Calculated properties

formula; system; theory; remark; harmonic vibrational frequency [cm⁻¹]
α-cristobalite SiO2(101) surface with 4.9 single silanol groups per nm²; "band of the wag of CH2 bonded to C and Ru (the higher in wavenumber of 2 such; one mode per cell) at the reacting site after the step O-H* + Ru(EtCp)(dmpd) → O-Ru(dmpd)* + EtCpH (dmpd = 2,4-dimethylpentadienyl), 1.6 nm² supercell"; rev-vdW-DF2; "such values missed their lab check in r2SCAN+rVV10; the product may have lower forms"; 1029